a 5-atom Ru cluster on bare rutile TiO2(110), lowest form found, unreacted with the surface / DFT-PBEsol (remark: the same calculation in r2SCAN+rVV10 missed its lab check; the intact adatom is only metastable; depends on the slab's thickness) / energy gain per atom on clustering of isolated adatoms (positive if clustering is favorable) 1.72 eV / E_(N−1) + E1 − EN (adsorbed clusters and isolated adatom) 2.56 eV